Q: What does LDA on r2SCAN+rVV10 geometries give for paired La_Zr and V_O at the 180° DW on (100) in o-ZrO2 (Pca2_1) (with the tetragonal pattern reversed and the polar layers in register, charge +1, defect at (0, 0, 0) and (0.25, -0.25, -0.25) of the non-polar parent's cell, 3-fold O site, one defect per 51 Å² of wall) (remark: not checked against measurements; uncorrected for its images' field, which can attract the wall)?
A: The absolute energy difference between the two domains is 0.098 eV.